Crystal  System  Method  Remark  Result
β-Si3N4(0001) with 6.0 Cl and 6.0 NH per nm²  -  HSE06 ΔSCF on r2SCAN+rVV10 geometries  its lab check passed, but had no case like this  Si 2p3/2 core-electron binding energy (CEBE) in the slab interior at ~5 Å depth, referred to vacuum and anchored to one measured line 106.94 eV; N 1s core-electron binding energy (CEBE) in the slab interior at ~5 Å depth, referred to vacuum and anchored to one measured line 402.72 eV
W(110) + 21.2 O/nm² (adsorbed on the bare surface)  surface area of 0.85 nm² per cell  rev-vdW-DF2//r2SCAN+rVV10  a rebuilt layer, which a real surface needn't reach; r2SCAN+rVV10 missed its lab check on level shifts; this coverage is unstable against its neighbours, or a lower structure was missed  Φ 6.24 eV; work-function difference, modified minus unmodified surface 1.24 eV
amorphous Al2O3 on amorphous InGaZn4O7  Zn atom (bonded to 5 O at 1.95 to 2.21 Å; 5.3 Å into the amorphous InGaZn4O7 from the interface) in a stack  HSE  one small model of the interface  ground-state IAO charge of Zn 1.49 e
wurtzite Al0.75Sc0.25N with Y on 8.33% of the cation sites  (0001) film at -1% biaxial strain, one quasi-random Al32Sc12Y4N48 cell  r2SCAN+rVV10  this method missed its lab check  ordinary component of the high-frequency dielectric tensor, E ⊥ c 5.03; ε$_∞$ parallel to c 5.20
O in place of one Ti atom 2.8 Å below the Si/Ti-terminated C54-TiSi2(131) surface  axes a < b < c, O relaxes off the site  r2SCAN+rVV10 on rescaled rev-vdW-DF2 geometries  the same calculation in rev-vdW-DF2 missed its lab check on pure metals  substitution energy of O for Ti (O referenced to gas-phase H$_2$O minus H$_2$, Ti to solid Ti) 3.41 eV; impurity segregation energy, E(this site) − E(same site type 4.6 Å deep) -0.12 eV
α-cristobalite SiO2(101) with 4.9 Si-CH3 per nm²  reacted ClF3 (split into ClF (with no bond to the surface), CH3F (with CH3 from the slab, with no bond to the surface) and F (on Si)), coverage 0.61 per nm²  r2SCAN on r2SCAN+rVV10 geometries  other products may be lower  ΔE$_{vac}$ relative to the adsorbate-free surface 0.39 eV
MoO$_2$(NH)Br$_2$(ad) → MoO$_2$(NH)Br(ad) + Br(ad) on β-Mo$_2$N(001) (Mo/N-terminated)  -  rev-vdW-DF2  this method puts whole depositions too far uphill; the program warned about an electronic state  reaction energy E$_{rxn}$, non-interacting separate adsorbates -1.40 eV
H at the Σ5 (310)[001] symmetric tilt grain boundary in fcc Rh  interstitial, 1.09 solute atoms per nm²  LAK + Landauer transport  the same calculation in r2SCAN missed its lab check on pure metals' clean boundaries; may not be converged  excess specific resistance relative to the clean boundary 0.006 fΩ m²; Sharvin-corrected specific resistance 0.509 fΩ m²; mean electron reflection probability 54.8 %; Landauer conductance divided by cross-sectional area 1.076 ×10¹⁵ S/m²